When wurtzite MgTe ((0001) in-plane biaxial strain of +0.75%) is calculated with DFT-PBE (remark: without LO-TO splitting), the top zone-centre optical mode is 251 cm⁻¹.

We ran DFT-PBEsol on InGaPAs [P-4m2] (+1.5% equibiaxial strain in (001), other strain components zero) (remark: without LO-TO splitting) and found that its top zone-centre optical mode is 327 cm⁻¹.